Calculated properties

formula, space group, system, theory, electron effective mass m* [m_0]
AlBP2, "P3m1, #156", +2% biaxial strain parallel to (0001), DFT (PBE), 0.41